Simulation summary

| Compound | Symmetry | experiment | Method | Result |
|---|---|---|---|---|
| Hg5Os3Re2Ti6 | Pmmm | - | r2SCAN+rVV10 | ΔHf -0.40 eV atom⁻¹ |
| GaAs | P42/mnm | GaAs (cubic, F-43m): formation enthalpy = -72 kJ/mol | DFT (r2SCAN) | ΔHf -0.37 eV atom⁻¹ |
| Ge4HfNa8Se12 | P2 | - | hybrid DFT (HSE06) | calculated fundamental gap including spin–orbit effects 2.29 eV |
| In5IrSm3 | P-62m | - | DFT (PBEsol) | compression modulus 78 GPa |